Calculated properties

crystal, space group, theory, result
monoclinic CoPd2Au2Cu, Pm, PET-OMat-S (machine-learned potential), minimum optical phonon frequency ω_min at the Γ point (imaginary modes negative) 63.26 cm⁻¹
cubic AgAlGe, F-43m, DFT (LDA), mean atomic volume 18.7 Å3/atom